hafnon (HfSiO4), silicon-site cadmium (Cd_Si) / DFT (r2SCAN) (remark: this charge state isn't settled) / distance from the Cd atom to its nearest neighbour, O (charge +3) 2.04 Å / displacement of the Cd atom from the lattice site (charge +3) 1.74 Å